compound	system	method	remark	vacancy-assisted diffusion activation energy measured from the Zr self-diffusion value (difference of migration barriers, less the binding to the vacancy) [eV]
Au atom occupying an Zr site in amorphous Ru50Zr50	site average	r2SCAN	this method missed its lab check; a learned potential made the glass; some hops end in hardly any well; only 1 site gave a value; sites were chosen for an easy hop of the host's atom	-0.01
Li atom occupying an Zr site in amorphous Cu50Zr50	site average	PBEsol on r2SCAN geometries	the same calculation in r2SCAN missed its lab check; a learned potential made the glass; only 1 site gave a value; sites were chosen for an easy hop of the host's atom	0.11